S substituting for Sc at the coincidence interface of Al3Sc(111) with Si-terminated 3C-SiC(111), one solute atom per 1.16 nm², matched at 4:13 surface cells, rotated by 13.9°, SiC strained by 4.1% and 4.1%
functional: RPBE
remark: the same calculation in r2SCAN missed its lab check; an idealized interface, with no sites tried inside the SiC; the conductor would break within itself first; includes a transfer of charge that parted faces wouldn't have
Rice-Wang change in work of separation per solute atom, solute on the SiC fracture surface (negative if embrittling): -0.18 eV

B at the coincidence-site-lattice interface Ru(0001)/β-Si3N4(0001), one solute atom per 1.58 nm², with Si3N4 strained 2.6% and 2.6% to fit a 25:3 surface-cell match at 30° rotation
functional: RPBE
remark: the same calculation in r2SCAN missed its lab check; an idealized interface, with no sites tried inside the Si3N4
Rice-Wang change in cleavage work per impurity atom (negative when embrittling), impurity left on the Ru side of the cleaved interface: 0.69 eV

Ir Σ5 (001) twist GB (fcc) with Cl, Γ = 1/0.74 atoms/nm²
functional: DFT (PBEsol)
remark: only its sign in r2SCAN was checked against measurements
effect of solute on work of separation, per solute atom, Rice-Wang (positive = cohesion-enhancing, negative = embrittling), without solute rearrangement to other surface sites: -3.89 eV

O at the coincidence interface of Ir(111) with N-terminated WC-type TaN(0001), one solute atom per 1.02 nm², matched at 16:13 surface cells, rotated by 13.9°, TaN strained by 2.7% and 2.7%
functional: r2SCAN meta-GGA
remark: this method missed its lab check; an idealized interface, with no sites tried inside the TaN; the fracture surfaces are metastable; the host has moments that may be an artifact
Rice-Wang change in cleavage work per impurity atom (negative when embrittling), impurity left on the Ir side of the cleaved interface: -1.81 eV
Δ(2γ_int), solute on the Ir fracture surface: -0.28 J m⁻²

H at the coincidence interface of Ru(0001) with N-terminated TiN(111), one solute atom per 1.01 nm², matched at 16:13 surface cells, rotated by 13.9°, TiN strained by 0.3% and 0.3%
functional: r2SCAN meta-GGA
remark: this method missed its lab check; an idealized interface, with no sites tried inside the TiN
Rice-Wang change in work of separation per solute atom, solute on the TiN fracture surface (negative if embrittling): -1.65 eV
solute effect on work of separation, ΔW_sep per unit area, solute on the TiN cleavage surface: -0.26 J m⁻²

Cl at the coincidence interface of Mo(110) with Ta-terminated WC-type TaN(0001), one solute atom per 1.05 nm², matched at 15:14 surface cells, rotated by 0.4°, TaN strained by 1.4% and -0.7%
functional: RPBE
remark: the same calculation in r2SCAN missed its lab check; an idealized interface, with no sites tried inside the TaN
Rice-Wang change in cleavage work per impurity atom (negative when embrittling), impurity left on the Mo side of the cleaved interface: -5.51 eV

θ-CuAl2 (112)[1-10] STGB with interstitial B, Γ = 1/0.83 atoms/nm²
functional: DFT (PBEsol)
remark: not checked against measurements; the fracture surfaces are metastable
solute-induced change in the work of separation per solute atom in the Rice-Wang model, lowest-energy site on either fracture surface (negative = embrittling): -0.41 eV

Si at the Σ5 (310)[001] symmetric tilt grain boundary in bcc Mo, one solute atom per 0.78 nm²
functional: DFT (PBEsol)
remark: only its sign in r2SCAN was checked against measurements
solute-induced change in the work of separation per solute atom in the Rice-Wang model, lowest-energy site on either fracture surface (negative = embrittling): -0.95 eV

Mo-site P at the symmetric tilt grain boundary with (114) boundary plane and [1-10] tilt axis in C11b MoSi2, Γ = 1/0.81 atoms/nm²
functional: r2SCAN meta-GGA
remark: not checked against measurements; a lower, rearranged form isn't counted; the host has moments that may be an artifact; the fracture surfaces are metastable
solute-induced change in the work of separation per solute atom in the Rice-Wang model, lowest-energy site on either fracture surface (negative = embrittling): -3.97 eV
change in ideal work of separation per area, solute in its most stable free-surface site on either side: -0.78 J m⁻²
solute segregation energy to the free surface of MoSi2, substitutional bulk reference, most favourable site on either fracture surface (negative favours segregation): -6.79 eV

interstitial N at the Σ11 (113)[1-10] symmetric tilt grain boundary in L12 Al3Sc, Γ = 1/1.11 atoms/nm²
functional: RPBE
remark: not checked against measurements
solute-induced change in the work of separation per solute atom in the Rice-Wang model, lowest-energy site on either fracture surface (negative = embrittling): -0.33 eV

interfacial C in the Cu(111)/SiO2(0001) coincidence interface (crystalline SiO2, α-quartz structure, O-terminated), one solute atom per 0.66 nm², with SiO2 strained 2.8% and 2.8% to fit a 4:1 surface-cell match at 0° rotation
functional: RPBE
remark: the same calculation in r2SCAN missed its lab check; an idealized interface, with no sites tried inside the SiO2; a lower, rearranged form isn't counted; the fracture surfaces are metastable; the conductor would break within itself first; the bare oxygen-rich face may have a lower form
Rice-Wang change in cleavage work per impurity atom (negative when embrittling), impurity left on the Cu side of the cleaved interface: -0.72 eV

Cl substituting for Ru at the metastable form of the coincidence interface of RuAl(110) with O-terminated α-quartz SiO2(0001), one solute atom per 1.26 nm², with SiO2 strained 1.1% and -1% to fit a 10:6 surface-cell match at 0° rotation
functional: RPBE
remark: the same calculation in r2SCAN missed its lab check; an idealized interface, with no sites tried inside the SiO2; the partner has distorted; the clean interface may be only metastable; a lower, rearranged form isn't counted; the host has moments that may be an artifact; the interface was relaxed in a higher electronic state; the conductor would break within itself first; the fracture surfaces are metastable; the bare oxygen-rich face may have a lower form
Rice-Wang change in work of separation per solute atom, solute on the RuAl fracture surface (negative if embrittling): -0.98 eV

Au at the fcc Cu Σ9 (221)[1-10] symmetric tilt GB, Γ = 1/0.77 atoms/nm²
functional: DFT (PBEsol)
remark: only its sign in r2SCAN was checked against measurements
solute-induced change in the work of separation per solute atom in the Rice-Wang model, lowest-energy site on either fracture surface (negative = embrittling): -0.38 eV

substitutional Al on Ni sites at the (101) twin boundary of MnP-type NiSi, Γ = 1/1.01 atoms/nm²
functional: DFT (PBEsol)
remark: not checked against measurements; the fracture surfaces are metastable
effect of solute on work of separation, per solute atom, Rice-Wang (positive = cohesion-enhancing, negative = embrittling), without solute rearrangement to other surface sites: -0.46 eV

Ag at the Cu(001)/TiN(001) coincidence interface, one solute atom per 0.83 nm², with TiN strained 1.5% and 1.5% to fit a 13:9 surface-cell match at 33.7° rotation
functional: RPBE
remark: the same calculation in r2SCAN missed its lab check; an idealized interface, with no sites tried inside the TiN
Rice-Wang change in cleavage work per impurity atom (negative when embrittling), impurity left on the Cu side of the cleaved interface: -0.35 eV

Al atom at the Cu/Ta2N coincidence interface with Cu(111) parallel to Ta-terminated trigonal Ta2N(0001), one solute atom per 0.72 nm², with Ta2N strained -1.2% and -1.2% to fit a 13:9 surface-cell match at 13.9° rotation
functional: RPBE
remark: the same calculation in r2SCAN missed its lab check; an idealized interface, with no sites tried inside the Ta2N; the conductor would break within itself first
Rice-Wang change in work of separation per solute atom, solute on the Ta2N fracture surface (negative if embrittling): 0.68 eV

B at the coincidence interface of Ru(0001) with Al-terminated α-Al2O3(0001), one solute atom per 0.76 nm², matched at 3:1 surface cells, rotated by 30°, Al2O3 strained by -1.6% and -1.6%
functional: r2SCAN meta-GGA
remark: this method missed its lab check; an idealized interface, with no sites tried inside the Al2O3; the cell's two interfaces act on each other across the thin layer; a lower structure may exist
Rice-Wang change in cleavage work per impurity atom (negative when embrittling), impurity left on the Ru side of the cleaved interface: -0.84 eV
Δ(2γ_int), solute on the Ru fracture surface: -0.18 J m⁻²

B at the coincidence interface of Ir(111) with Si-terminated 3C-SiC(111), one solute atom per 0.77 nm², matched at 4:3 surface cells, rotated by 30°, SiC strained by 1.9% and 1.9%
functional: DFT (PBEsol)
remark: the same calculation in r2SCAN missed its lab check; an idealized interface, with no sites tried inside the SiC; the conductor would break within itself first
Rice-Wang change in cleavage work per impurity atom (negative when embrittling), impurity left on the Ir side of the cleaved interface: -0.04 eV

Cu substituting for Ni at the Σ5 (310)[001] symmetric tilt grain boundary in NiAl with the CsCl structure, Γ = 1/0.78 atoms/nm²
functional: RPBE
remark: not checked against measurements
solute-induced change in the work of separation per solute atom in the Rice-Wang model, lowest-energy site on either fracture surface (negative = embrittling): -0.47 eV

interfacial B at coincident Ru(0001)/TaN(0001) (WC type, N-terminated), one solute atom per 1.01 nm², with TaN strained 2.2% and 2.2% to fit a 16:13 surface-cell match at 13.9° rotation
functional: DFT (PBEsol)
remark: the same calculation in r2SCAN missed its lab check; an idealized interface, with no sites tried inside the TaN; the fracture surfaces are metastable
Rice-Wang change in work of separation per solute atom, solute on the TaN fracture surface (negative if embrittling): -1.81 eV

P substituting for Al at the metastable form of the coincidence interface of IrAl(110) with O-terminated α-quartz SiO2(0001), one solute atom per 1.27 nm², matched at 10:6 surface cells, rotated by 0°, SiO2 strained by 1.4% and -0.6%
functional: DFT (PBEsol)
remark: the same calculation in r2SCAN missed its lab check; an idealized interface, with no sites tried inside the SiO2; the partner has distorted; the clean interface may be only metastable; the conductor would break within itself first; the fracture surfaces are metastable; the bare oxygen-rich face may have a lower form
Rice-Wang change in work of separation per solute atom, solute on the IrAl fracture surface (negative if embrittling): -1.85 eV

Sc at the [1-100](11-21) STGB in hcp Ru (tilt axis [1-100], boundary plane (11-21)), Γ = 1/0.84 atoms/nm²
functional: DFT (PBEsol)
remark: only its sign in r2SCAN was checked against measurements
effect of solute on work of separation, per solute atom, Rice-Wang (positive = cohesion-enhancing, negative = embrittling), without solute rearrangement to other surface sites: -1.21 eV

As_Si at the CoSi2(111)/3C-SiC(111) coincidence interface with Si termination on both sides, one solute atom per 1.10 nm², with SiC strained 1.5% and 1.5% to fit a 9:13 surface-cell match at 13.9° rotation
functional: DFT (PBEsol)
remark: the same calculation in r2SCAN missed its lab check; an idealized interface, with no sites tried inside the SiC; includes a transfer of charge that parted faces wouldn't have
Rice-Wang change in work of separation per solute atom, solute on the SiC fracture surface (negative if embrittling): -0.72 eV

Ti at the Cu(111)/TaN(0001) coincidence interface with Ta-terminated WC-type TaN, one solute atom per 0.66 nm², with TaN strained -0.6% and -0.6% to fit a 4:3 surface-cell match at 30° rotation
functional: RPBE
remark: the same calculation in r2SCAN missed its lab check; an idealized interface, with no sites tried inside the TaN; the conductor would break within itself first
Rice-Wang change in work of separation per solute atom, solute on the TaN fracture surface (negative if embrittling): 0.22 eV